Calculations on Mn3Sr4O8Cl2 in I4/mmm, no. 139 with r²SCAN+U+rVV10 yield an average second-order on-site IFC of Sr atoms of 121 N/m, an average second-order on-site IFC of Mn atoms of 333 N/m, an average second-order on-site IFC of O atoms of 168 N/m and an average second-order on-site IFC of Cl atoms of 69 N/m.
Calculations on Bi2GeO5 in Pnma, no. 62 with r²SCAN yield a high-frequency dielectric constant ε∞ of 4.77, an ionic part of the relative permittivity of 34.2, a n of 2.18, an optical anisotropy Δn of 0.193, an optical reflectivity at photon energies below Eg of 0.138 and an electronic polarizability of 16.0 Å³ per formula unit.
Calculations on V2CAs MAX phase with r²SCAN yield a rate of change of the top mode's frequency with pressure of 4.2 cm-1/GPa, a mode Grüneisen parameter of the highest-frequency phonon of 1.42, a lowest mode Grüneisen constant from 50 cm-1 upwards of 1.15 and a B of 214 GPa.
Calculations on ZrCuKF7 in Cmcm, no. 63 with r²SCAN yield a per-axis rms displacement of K atoms from equilibrium at 0 K of 0.077 Å, a per-axis rms displacement of Cu atoms from equilibrium at 0 K of 0.044 Å, a per-axis rms displacement of Zr atoms from equilibrium at 0 K of 0.035 Å and a per-axis rms displacement of F atoms from equilibrium at 0 K of 0.066 Å.
With r²SCAN, we obtain for uranyl dichloride in Pnma, no. 62 a frequency of the highest phonon mode of 994 cm⁻¹, a highest zone-center longitudinal optical phonon frequency of 994 cm⁻¹, a mean phonon frequency of 260 cm⁻¹, a Debye temperature from the mean phonon frequency of 499 K, a largest phonon band gap of 426 cm⁻¹ and a ZPVE of 48.4 meV atom⁻¹.
Calculations on the In 3d5/2 core level of SrIn2O4 in Pnma with HSE yield a core-level binding energy referenced to the VBM of 439.17 eV.
Calculations on holes in NdBi2O4I in P4/mmm with r²SCAN with spin–orbit coupling yield a 300 K Seebeck coefficient when doped to 1e+18 carriers per cubic centimeter of 620 uV/K, a 300 K Seebeck coefficient when doped to 1e+19 carriers per cubic centimeter of 422 uV/K, a 300 K Seebeck coefficient when doped to 1e+20 carriers per cubic centimeter of 224 uV/K and a 300 K Seebeck coefficient when doped to 1e+21 carriers per cubic centimeter of 59 uV/K.
Calculations on NaNd2OsO6 in P21/c (at 300 K) with r²SCAN yield a κ_lat of 3.1 W/m-K, an isotopically pure lattice thermal conductivity of 3.2 W/m-K, a lattice thermal conductivity including grain-boundary scattering (100 nm grains) of 2.3 W/m-K, a lattice thermal diffusivity of 1.2 mm²/s, a constant-volume heat capacity of 2.54 MJ/(m³ K) and a mode-heat-capacity-weighted average anharmonic linewidth as a percentage of frequency of 2.8.